[r²SCAN ΔSCF] a-In–Ga–Zn–O with cation ratio In:Ga:Zn = 1:3:2, Ga atom (neighbours O at 1.79, 1.84, 1.86 and 1.87 Å; nearest metal Ga at 2.90 Å), defect-free, quenched sample 2 (remark: not checked against measurements; a learned potential made the glass): XPS chemical shift ΔEb of the Ga 2p level relative to its mean in the defect-free film = 0.33 eV
[LAK ΔSCF on r²SCAN geometries] a-InGaZnO4 (low density, 5.53 g/cc), Ga atom (neighbours O at 1.80, 1.82 and 1.84 Å; H at 1.63 Å; nearest metal Zn at 2.93 Å; 1.58 Å from the defect) at an O vacancy holding one H (charge -1; as H on metal; the missing O was bonded to 1 In and 2 Ga; nearest metals Ga at 1.6 Å, In at 2.1 Å, Ga at 2.5 Å, Zn at 3.4 Å and In at 3.5 Å) (remark: not checked against measurements; a learned potential made the glass; metals trap two of the electrons, and in HSE06 such forms are almost never as stable as charge +1; includes a lasting rearrangement of the glass; without the cell's charged background, about 0.2 eV higher per unit of positive charge): XPS chemical shift ΔEb of the Ga 2p level relative to its mean in the defect-free film = -0.43 eV
[r²SCAN ΔSCF] a-In–Ga–Zn–O with cation ratio In:Ga:Zn = 1:3:6, Ga atom (neighbours O at 1.80, 1.81 and 1.87 Å; H at 1.65 Å; nearest metal Zn at 2.64 Å; 1.65 Å from the defect) at an O vacancy holding one H (charge +1; as H on metal; the missing O was bonded to 2 Ga and 2 Zn; nearest metals Ga at 1.9 Å, Zn at 2.1 Å, Zn at 2.5 Å, Ga at 3.0 Å and Zn at 3.1 Å) (remark: not checked against measurements; a learned potential made the glass; without the cell's charged background, about 0.2 eV higher per unit of positive charge): XPS chemical shift ΔEb of the Ga 2p level relative to its mean in the defect-free film = -0.19 eV
[HSE06 ΔSCF on r²SCAN geometries] amorphous In-Ga-Zn oxide (In:Ga:Zn = 1:1:2), Ga atom (neighbours O at 1.82, 1.83, 1.84 and 1.85 Å; nearest metal Ga at 2.99 Å; 3.81 Å from the defect) at interstitial H (charge +1; as a hydroxyl; nearest metals Zn at 2.3 Å, Zn at 2.6 Å, Zn at 2.6 Å, In at 2.7 Å and In at 2.8 Å) (remark: not checked against measurements; a learned potential made the glass; without the cell's charged background, about 0.2 eV higher per unit of positive charge): XPS chemical shift ΔEb of the Ga 2p level relative to its mean in the defect-free film = -0.23 eV
[r²SCAN ΔSCF] a-In–Ga–Zn–O with cation ratio In:Ga:Zn = 2:1:3, Ga atom (neighbours O at 1.86, 1.90, 1.92, 2.03 and 2.05 Å; nearest metal Zn at 2.70 Å; 3.94 Å from the defect) at interstitial H (charge +1; as a hydroxyl; nearest metals Zn at 2.5 Å, In at 2.7 Å, In at 2.7 Å, In at 2.7 Å and Zn at 2.9 Å) (remark: not checked against measurements; a learned potential made the glass; includes a lasting rearrangement of the glass; without the cell's charged background, about 0.2 eV higher per unit of positive charge): XPS chemical shift ΔEb of the Ga 2p level relative to its mean in the defect-free film = 0.11 eV
[HSE06 ΔSCF] Al2O3 on Al0.25Ga0.75N(0001), Ga atom (bonded to 3 N at 1.97 to 2.01 Å; 1.9 Å from the defect's centre; 5.9 Å into the Al0.25Ga0.75N from the interface at the Ga face (0001) of Al0.25Ga0.75N) at an N vacancy (charge 0; spin moment 1 μB; 6.1 Å into the Al0.25Ga0.75N from the interface at the N face (000-1) of Al0.25Ga0.75N) in a stack (remark: atoms' shifts narrowly missed their lab check; one small model of the interface; the glass has partly ordered; the mean of any spin-split line): Ga 2p core-level shift relative to the mean binding energy inside defect-free Al0.25Ga0.75N = -0.40 eV
[PBEsol ΔSCF on r²SCAN geometries] GaP, P-site vacancy (V_P), charge -1, atom: Ga with 3 P at 2.38 to 2.58 Å and 1 Ga at 2.77 Å, 2.0 Å from the defect (remark: such values missed their lab check, which had only other elements): binding-energy shift of the Ga 2p photoemission peak from its position in the defect-free material = -0.56 eV
[PBEsol ΔSCF on r²SCAN geometries] zinc-blende Si0.5Ge0.5, Ga–H complex (Ga_Si–H_i), an ordered alloy, charge 0, atom: Ga with 1 H at 1.70 Å and 3 Ge at 2.39 to 2.41 Å, part of the defect (remark: such values missed their lab check, which had only other elements; one k-point can split like atoms by about 0.3 eV): Ga 2p BE shift referenced to the gallium-on-silicon defect with charge -1 = 0.76 eV
[HSE06 ΔSCF] amorphous SiO2 on the (001) surface of β-Ga2O3, Ga atom (bonded to 4 O at 1.80 to 1.92 Å; 1.0 Å into the β-Ga2O3 from the interface) in a stack (remark: atoms' shifts narrowly missed their lab check; one small model of the interface): Ga 2p photoemission peak shift on the binding-energy scale, measured from the mean position inside the β-Ga2O3 = 0.29 eV
[r²SCAN ΔSCF] GaN, interstitial Ru (Ru_i), charge +2, atom: Ga with 4 N at 1.82 to 2.09 Å and 1 Ru at 2.30 Å, 2.3 Å from the defect (remark: such values missed their lab check, which had only other elements): binding-energy shift of the Ga 2p photoemission peak from its position in the defect-free material = 1.33 eV, initial-state contribution to the Ga 2p core-level shift relative to the perfect crystal = 1.49 eV, final-state relaxation contribution to the Ga 2p BE shift from the perfect-lattice value = -0.16 eV
[HSE06 ΔSCF on r²SCAN geometries] β-Ga2O3, S–O complex (S_O–O_i), charge 0, on the O site with 3 Ga at 1.84 to 1.94 Å, atom: Ga with 3 O at 1.81 to 1.82 Å and 1 S at 2.25 Å, 2.3 Å from the defect (remark: such values missed their lab check, which had only other elements): Ga 2p binding energy shift with respect to the corresponding site in the pristine bulk = 0.43 eV, Ga 2p core-level shift with respect to the site-averaged pristine bulk value = 0.47 eV
[r²SCAN ΔSCF] amorphous Ga-Zn-O with Ga:Zn = 2:1, Ga atom (with a share of the trapped electrons; neighbours O at 1.88, 1.89 and 1.92 Å; nearest metal Ga at 2.41 Å; 4.38 Å from the defect) at interstitial H (charge -1; as a hydroxyl; nearest metals Ga at 2.5 Å, Ga at 2.5 Å, Zn at 2.9 Å, Ga at 3.0 Å and Ga at 3.2 Å) (remark: not checked against measurements; a learned potential made the glass; metals trap two of the electrons, and in HSE06 such forms are almost never as stable as charge +1; includes a lasting rearrangement of the glass; without the cell's charged background, about 0.2 eV higher per unit of positive charge): XPS chemical shift ΔEb of the Ga 2p level relative to its mean in the defect-free film = -0.79 eV
[r²SCAN ΔSCF] zinc-blende GaAs [F-43m], Mg on Ga's site, charge -1, atom: Ga with 4 As at 2.42 to 2.47 Å, 4.0 Å from the defect (remark: such values missed their lab check, which had only other elements; one k-point can split like atoms by about 0.3 eV): binding-energy shift of the Ga 2p photoemission peak from its position in the defect-free material = -0.27 eV, initial-state contribution to the Ga 2p core-level shift relative to the perfect crystal = -0.28 eV, final-state relaxation contribution to the Ga 2p BE shift from the perfect-lattice value = 0.01 eV
[LAK ΔSCF on r²SCAN geometries] a-In–Ga–Zn–O with cation ratio In:Ga:Zn = 4:2:3, Ga atom (with a share of the trapped electrons; neighbours O at 1.88, 1.93 and 1.94 Å; nearest metal Zn at 2.46 Å; 3.49 Å from the defect) at interstitial H (charge -1; as a hydroxyl; nearest metals In at 2.3 Å, In at 2.5 Å, Zn at 2.5 Å, In at 2.6 Å and In at 2.8 Å) (remark: not checked against measurements; a learned potential made the glass; metals trap two of the electrons, and in HSE06 such forms are almost never as stable as charge +1; without the cell's charged background, about 0.2 eV higher per unit of positive charge): XPS chemical shift ΔEb of the Ga 2p level relative to its mean in the defect-free film = -0.49 eV
[HSE06 ΔSCF on r²SCAN geometries] a-In–Ga–Zn–O with cation ratio In:Ga:Zn = 4:1:1, Ga atom (neighbours O at 1.88, 1.88, 1.89, 1.98 and 2.07 Å; nearest metal In at 3.03 Å), defect-free, quenched sample 1 (remark: not checked against measurements; a learned potential made the glass): XPS chemical shift ΔEb of the Ga 2p level relative to its mean in the defect-free film = -0.21 eV
[r²SCAN ΔSCF] a-In–Ga–Zn–O with cation ratio In:Ga:Zn = 2:2:1, Ga atom (neighbours O at 1.89, 1.97, 1.99, 2.06 and 2.07 Å; H at 1.78 Å; nearest metal In at 3.10 Å; 1.78 Å from the defect) at interstitial H (charge -1; as H on metal; nearest metals Ga at 1.8 Å, In at 2.0 Å, In at 2.7 Å, In at 3.0 Å and Ga at 3.0 Å) (remark: not checked against measurements; a learned potential made the glass; usually not the lowest form at this charge; without the cell's charged background, about 0.2 eV higher per unit of positive charge): XPS chemical shift ΔEb of the Ga 2p level relative to its mean in the defect-free film = -0.40 eV
[HSE06 ΔSCF] amorphous Al2O3 on amorphous In3GaZn2O8, Ga atom (bonded to 5 O at 1.85 to 2.01 Å; 1.9 Å from the defect's centre; 0.8 Å into the amorphous In3GaZn2O8 from the interface) at an O vacancy (charge +2; 0.1 Å into the amorphous In3GaZn2O8 from the interface) in a stack (remark: atoms' shifts narrowly missed their lab check; one small model of the interface; includes a wider rearrangement of the stack; atoms move off their sites): Ga 2p CLS vs. mean BE inside defect-free a-In3GaZn2O8 = -0.01 eV
[r²SCAN ΔSCF] amorphous In-Ga-O with In:Ga = 3:1, Ga atom (with a share of the trapped electrons; neighbours O at 1.84, 1.90 and 1.99 Å; nearest metal In at 2.82 Å; 1.6 Å from the defect) at an O vacancy holding one H (charge -1; as H on metal; the missing O was bonded to 4 In; nearest metals Ga at 1.6 Å, In at 2.2 Å, In at 2.3 Å, In at 2.6 Å and In at 3.7 Å) (remark: not checked against measurements; a learned potential made the glass; it may ionize in a larger cell; metals trap two of the electrons, and in HSE06 such forms are almost never as stable as charge +1; without the cell's charged background, about 0.2 eV higher per unit of positive charge): XPS chemical shift ΔEb of the Ga 2p level relative to its mean in the defect-free film = -0.51 eV
[LAK ΔSCF on r²SCAN geometries] amorphous In-Ga-Zn oxide (In:Ga:Zn = 2:1:1), Ga atom (with a share of the trapped electrons; neighbours O at 1.83, 1.87 and 1.89 Å; nearest metal In at 2.62 Å; 4.23 Å from the defect) at interstitial H (charge -1; as a hydroxyl; nearest metals In at 2.8 Å, In at 2.8 Å, In at 2.9 Å, In at 3.0 Å and In at 3.1 Å) (remark: not checked against measurements; a learned potential made the glass; it may ionize in a larger cell; metals trap two of the electrons, and in HSE06 such forms are almost never as stable as charge +1; includes a lasting rearrangement of the glass; without the cell's charged background, about 0.2 eV higher per unit of positive charge): XPS chemical shift ΔEb of the Ga 2p level relative to its mean in the defect-free film = -0.86 eV
[LAK ΔSCF on r²SCAN geometries] a-In–Ga–Zn–O with cation ratio In:Ga:Zn = 1:2:1, Ga atom (neighbours O at 1.83, 1.87 and 1.90 Å; H at 1.55 Å; nearest metal Ga at 3.16 Å; 1.55 Å from the defect) at an O vacancy holding two H (charge 0; as two H on metals; the missing O was bonded to 1 In, 2 Ga and 1 Zn; nearest metals Ga at 1.8 Å, Ga at 2.1 Å, In at 2.1 Å, Zn at 2.6 Å and Zn at 3.6 Å) (remark: not checked against measurements; a learned potential made the glass): XPS chemical shift ΔEb of the Ga 2p level relative to its mean in the defect-free film = -0.39 eV
[LAK ΔSCF on r²SCAN geometries] amorphous Ga-Zn-O with Ga:Zn = 1:1, Ga atom (neighbours O at 1.81, 1.81, 1.83 and 1.88 Å; nearest metal Zn at 2.93 Å; 2.37 Å from the defect) at interstitial H (charge +1; as a hydroxyl; nearest metals Ga at 2.4 Å, Ga at 2.5 Å, Ga at 2.5 Å, Zn at 2.6 Å and Zn at 2.7 Å) (remark: not checked against measurements; a learned potential made the glass; without the cell's charged background, about 0.2 eV higher per unit of positive charge): XPS chemical shift ΔEb of the Ga 2p level relative to its mean in the defect-free film = 0.44 eV
[HSE06 ΔSCF on r²SCAN geometries] amorphous Ga-Zn-O with Ga:Zn = 5:1, Ga atom (neighbours O at 1.90, 1.92, 1.93, 1.95 and 2.00 Å; nearest metal Ga at 2.89 Å; 2.28 Å from the defect) at an O vacancy (charge +2; the missing O was bonded to 1 Ga and 2 Zn; nearest metals Ga at 2.3 Å, Zn at 2.9 Å, Ga at 2.9 Å, Zn at 2.9 Å and Ga at 3.3 Å) (remark: not checked against measurements; a learned potential made the glass; without the cell's charged background, about 0.2 eV higher per unit of positive charge): XPS chemical shift ΔEb of the Ga 2p level relative to its mean in the defect-free film = 0.37 eV
[HSE06 ΔSCF on r²SCAN geometries] wurtzite ZnO [P63mc], Ga on Zn's site next to a vacancy of Zn, charge -1, atom: Ga with 4 O at 1.81 to 1.89 Å, part of the defect (remark: such values missed their lab check, which had only other elements): Ga 2p BE shift referenced to the gallium-on-zinc defect with charge +1 = -1.02 eV
[r²SCAN ΔSCF on HSE06 geometries] amorphous Al2O3 on amorphous InGaZnO4, Ga atom (bonded to 4 O at 1.81 to 1.90 Å; 4.0 Å into the amorphous InGaZnO4 from the interface) in a stack (remark: atoms' shifts narrowly missed their lab check; one small model of the interface): Ga 2p binding energy shift relative to the average inside the amorphous InGaZnO4 = 0.18 eV